| Crystal | Symmetry | Functional | Remark | DD-r2SCANH minimum direct gap minus fundamental gap [eV] |
|---|---|---|---|---|
| GaSiTe | #166 | DD-r2SCANH with spin-orbit coupling | - | 0.46 |
| FrH | #221 | DD-r2SCANH with spin-orbit coupling | - | 0.00 |
| InKSe | #31 | DD-r2SCANH with spin-orbit coupling | - | 0.11 |
| In₂CdGeN₄ | #31 | DD-r2SCANH with spin-orbit coupling | - | 0.00 |
| BeB₂O₄ | #122 | DD-r2SCANH | - | 0.25 |
| WO₃ | #13 | DD-r2SCANH with spin-orbit coupling | - | 0.00 |
| BiIO₇S | #14 | DD-r2SCANH with spin-orbit coupling | - | 0.00 |
| ZrSeS₂ | #11 | DD-r2SCANH with spin-orbit coupling | - | 0.03 |
| TiO₂ | #60 | DD-r2SCANH | - | 0.00 |
| Ag₂GeS₃ | #36 | DD-r2SCANH with spin-orbit coupling | - | 0.16 |
| V₂CaO₆ | #147 | DD-r2SCANH | - | 0.09 |
| As₂S₃ | #33 | DD-r2SCANH with spin-orbit coupling | - | 0.11 |
| AgThLiAs₂ | #156 | DD-r2SCANH with spin-orbit coupling | - | 0.47 |
| Al₅BeC₂N₃ | #160 | DD-r2SCANH | - | 0.71 |
| RbGeH₃ | #160 | DD-r2SCANH with spin-orbit coupling | - | 0.03 |
| Na5AgP6O18 | P1 | DD-r2SCANH with spin-orbit coupling | - | 0.10 |
| trirutile Ta₂ZnO₆ | - | DD-r2SCANH with spin-orbit coupling | - | 0.00 |
| Ga₂Ca₂O₅ | #46 | DD-r2SCANH with spin-orbit coupling | - | 0.00 |
| AlScF₆ | #149 | DD-r2SCANH | - | 0.04 |
| PdCsH₃ | #71 | DD-r2SCANH with spin-orbit coupling | - | 0.14 |
| As₂SeS₂ | #14 | DD-r2SCANH with spin-orbit coupling | - | 0.15 |
| PoO₄Se | #26 | DD-r2SCANH with spin-orbit coupling | - | 0.19 |
| Tm2O3 | R-3c | DD-r2SCANH | 4f levels left out | 0.08 |
| Hf₂O₃Se | #4 | DD-r2SCANH with spin-orbit coupling | - | 0.13 |